DFT results

Task: estimate the r2SCAN result for Bi on Mo's site at the top of the slip by 1/2[11-1] on (112) in Mo [Im-3m].
Answer: net atomic charge of Bi from Bader analysis, site nearest the fault plane -0.37 e, nearest-neighbor distance of Bi on the site nearest the fault plane 2.79 Å, Q_Bader(Bi), far from the fault -0.39 e, d_NN(Bi) far from the fault 2.821 Å and relaxation volume far from the fault 6.9 Å3

Q: What does r2SCAN+rVV10 give for isolated Bi atom on defective free-standing ML 1H-WSe2 (one V_Se, upper Se sublayer) (where it lands from below)?
A: The Bader partial charge of bismuth is 0.07 e, the Hirshfeld spin population of Bi, N↑ − N↓ is 2.66 Bohr magnetons, the spin moment of the whole cell (N↑ − N↓) is 3 Bohr magnetons and the shortest Bi–Se interatomic distance is 3.69 Å.

Task: estimate the r2SCAN+rVV10 result for one Bi atom on an ideal, vacancy-free GaS ML membrane (freestanding) (where it lands).
Answer: Bader partial charge of bismuth 0.06 e, Hirshfeld spin population of Bi, N↑ − N↓ 2.75 Bohr magnetons, spin moment of the whole cell (N↑ − N↓) 3 Bohr magnetons and shortest Bi–S interatomic distance 3.81 Å

Task: estimate the r2SCAN+rVV10 result for an isolated Bi atom on suspended single-layer h-BN with a V_B defect whose 3 nearest-neighbour atoms are replaced by O (where it lands).
Answer: Bader partial charge of bismuth 0.04 e, Hirshfeld spin population of Bi, N↑ − N↓ 2.82 Bohr magnetons, spin moment of the whole cell (N↑ − N↓) 3 Bohr magnetons and shortest Bi–O interatomic distance 3.65 Å

Task: estimate the r2SCAN result for Bi on N's site at the intrinsic stacking fault on (111) in BN [F-43m] (charge 0).
Answer: net atomic charge of Bi from Bader analysis, site nearest the fault plane 0.11 e, nearest-neighbor distance of Bi on the site nearest the fault plane 1.972 Å, Q_Bader(Bi), far from the fault 0.10 e, d_NN(Bi) far from the fault 1.963 Å and relaxation volume far from the fault 22.6 Å3

Q: What does r2SCAN give for Bi on Pt's site at the top of the slip by 1/6[11-2] on (111) in Pt [Fm-3m]?
A: The net atomic charge of Bi from Bader analysis, site nearest the fault plane is 1.05 e, the nearest-neighbor distance of Bi on the site nearest the fault plane is 2.83 Å, the Q_Bader(Bi), far from the fault is 1.07 e, the d_NN(Bi) far from the fault is 2.828 Å and the relaxation volume far from the fault is 8.3 Å3.

Task: estimate the r2SCAN result for cleavage through a sheet of Bi on Si sites in the (100) plane of Si [Fd-3m] (1.69 Bi per nm² or 1 per 4 primitive cells of the plane, neutral cell, cut between atomic planes 1.36 Å apart, with Bi in the crystal before cleaving).
Answer: partial charge on bismuth from Bader analysis -0.23 e, d_min(Bi-Si) 2.626 Å and dilation normal to the plane of the sheet 0.14 Å

Task: estimate the r2SCAN+rVV10 result for one Bi atom on free-standing monolayer InSe with one Se vacancy in the upper face (where it lands from above).
Answer: Bader partial charge of bismuth -0.11 e, Hirshfeld spin population of Bi, N↑ − N↓ 0.50 Bohr magnetons, spin moment of the whole cell (N↑ − N↓) 1 Bohr magnetons and shortest Bi–In interatomic distance 2.88 Å

Task: estimate the r2SCAN result for an Bi atom dissolved interstitially in amorphous Pd78Cu6Si16 (relaxed from the largest voids, mean over sites) (remark: a learned potential made the glass).
Answer: Bi Bader charge in the transition state for the lowest-barrier migration hop 0.68 e, Bader atomic volume of Bi at the saddle point of the lowest-barrier jump 19.7 Å3, magnetic moment of Bi at the easiest hop's saddle 0.0 Bohr magnetons and minimum Bi–neighbour separation at the saddle point of the most facile hop 2.64 Å

Task: estimate the r2SCAN result for interstitial Bi in a-SiCN:H with 39 at.% H (charge +1, mean over cells' lowest sites) (remark: the glass is a bond-switching model).
Answer: Bader partial charge of bismuth 0.73 e and spin moment of the whole cell (N↑ − N↓) 0 Bohr magnetons